DFT results

According to vdW-DF-C09, trigonal In₂AlP₃ [#164] has a density of states within about 0.4 eV of the Fermi level of 0.410 states/eV per atom.

According to PBEsol, a (11-20)-oriented surface of hexagonal HfMoN₂ [#187] (t_film = 4.5 Å) has a surface energy of 1.86 J/m².

According to PBEsol, a (1 0 0)-oriented surface of monoclinic Sc₂InN₃ [#12] (t_film = 4.8 Å) has a work function of 4.16 eV.

At the LDA level, a 2D slab of rhombohedral GeSb₂SeTe₃ [#160] (1-layer) (remark: doubtful) shows an electron affinity of 5.12 eV.

At the PBEsol level, Al-site Ge in orthorhombic MnInAl [#69] (Ge doping level: 25%) shows a lattice constant a of 5.440 Å, a lattice constant b of 8.399 Å, a lattice constant c of 9.213 Å, a mean distance from the doped site to its 10 nearest neighbours of 2.792 Å and a change in volume per atom of -1.112 %.

At the HSE06+D3(BJ) level, a (11-20)-oriented surface of hexagonal Na₆SbBi [#187] (t_film = 13.6 Å) shows an ionization potential of 3.78 eV.

According to PBE, a (0 1 0)-oriented surface of orthorhombic Fe₃Pd [#65] (t_film = 4.2 Å) has a surface energy of 1.78 J/m².

At the LDA level, Ta substituting for W in NbW2CN2 [P-6m2] (under -2.4% of biaxial strain in the (0001) plane (on the ordered crystal's own axes), 1 in 8) (remark: doubtful: it includes the strain energy of another functional's geometry) shows a substitution energy of -1.60 eV.

At the PBEsol level, CdIn2Se4 [Aem2] shows an energy of formation of -0.52 eV per atom.

According to rev-vdW-DF2, a (10-11)-oriented surface of rhombohedral Li₃Al₂ [#166] (t_film = 11.1 Å) (remark: doubtful: it includes the strain energy of another functional's geometry) has a surface energy of 0.95 J/m².

According to PBEsol, the (100) surface of La2Bi [I4/mmm] (6.9 Å film) has a surface energy of 0.91 J/m².

According to PBEsol, a neutral missing Ge atom (site 1 of 2) in monoclinic ordered Ge₀.₇₅Si₀.₂₅O₂ [#12] (48-atom simulation cell) (remark: doubtful: the moment doesn't fit the electron count, so bands are partly filled on this k-mesh) has a net spin moment of the cell of 3.459 μB and a largest spin moment on one atom of 0.400 μB.

At the LDA level, the (010) surface of FeCoNi [Imm2] (3.5 Å film) (remark: doubtful) shows a net moment of 1.72 μB per atom.

At the r²SCAN+rVV10 level, a 2D slab of orthorhombic boron nitride [#42] (1-layer) shows an electron affinity of 0.87 eV. Experimentally, BN (cubic, F-43m) has an electron affinity of -0.3 eV.

According to PBEsol, L11 NiCu [R-3m] (remark: doubtful) has a density of states within about 0.4 eV of the Fermi level of 0.925 states/eV per atom.

At the LDA level, hexagonal In₂CO [#187] shows a volume of 15.1 Å³ per atom.